An O atom (neighbours Zn at 1.96 Å (which has 3 O), In at 2.09 Å (5 O), In at 2.12 Å (5 O); 3.19 Å from the defect) at interstitial H (charge -1; as H on metal; nearest metals Zn at 1.6 Å, Zn at 1.7 Å, Ga at 3.7 Å, In at 3.8 Å and Zn at 3.9 Å) in amorphous InGaZnO4 with a low mass density of 4.75 g cm⁻³ was studied in DFT-r2SCAN (remark: such values missed their lab check; a learned potential made the glass; usually not the lowest form at this charge; includes a lasting rearrangement of the glass), where its ¹⁷O quadrupolar coupling constant C_Q equals 4.12 MHz and its electric field gradient asymmetry parameter equals 0.65.